Crystal, Case, Method, Remark, Result
otherwise Br-covered Si(001)-2×1, "reaction SiH2Cl2(g) → SiH2Cl* + Cl* (dissociative adsorption) at the two atoms of one dimer (bare Si and bare Si), 2.36 nm² cell", transition-state theory on HSE06-D3(BJ)//r2SCAN+rVV10 with a CCSD(T) cluster correction, r2SCAN+rVV10 missed its lab check on barriers, log10 of the rate constant in s⁻¹ from the adsorbed state at 800 °C 11.2; log10 of the rate constant in s⁻¹ from the adsorbed state at 1000 °C 11.4
amorphous SiO2 with an areal OH density of 4.1 groups/nm², "reaction O-H* + (O)2Al(OiPr)* → (O)3Al* + iPrOH (later ligand exchange; following O-H* + AlMe2(OiPr) → O-AlMe(OiPr)* + CH4 and then O-H* + O-AlMe(OiPr)* → (O)2Al(OiPr)* + CH4; the grafted Al is bonded to two O, one OH and one Si of the surface), in-plane supercell area 1.45 nm²", transition-state theory on rev-vdW-DF2//r2SCAN+rVV10, r2SCAN+rVV10 missed its lab check on barriers; one patch of a glass that a learned potential made; the products lie above the transition state, log10 of the rate constant in s⁻¹ at 100 °C 8.4; log10 of the rate constant in s⁻¹ at 200 °C 9.1; log10 of the rate constant in s⁻¹ at 300 °C 9.6; log10 of the rate constant in s⁻¹ at 400 °C 10.0
H-covered Si(001)-2×1, "reaction Si2H6(g) + H* → SiH3* + SiH4(g) (exchange with a surface group; the molecule's Si atom gives one of its own H atoms to the leaving group, and takes the surface's) at a surface Ge atom next to Si, in-plane supercell area 2.36 nm²", transition-state theory on ωB97M-V//r2SCAN+rVV10 with a CCSD(T) cluster correction, not checked against measurements; a higher saddle may lie on the way, log10 of the rate constant in s⁻¹ from the adsorbed state at 800 °C 3.6; log10 of the rate constant in s⁻¹ from the adsorbed state at 1000 °C 5.1